DFT-r2SCAN gives the (10-11) surface of AgZnAl2 (R-3m) (ending in half a plane of Zn over Al) a tensile surface stress averaged over directions of 1.4 N/m.
DFT-r2SCAN gives a (10-10)-oriented surface of Ba3CaBi2O9 (P-3m1) (top layer a half layer of O, then BaBiO, 2 O and BaCaO) a tensile surface stress averaged over directions of -0.2 N/m.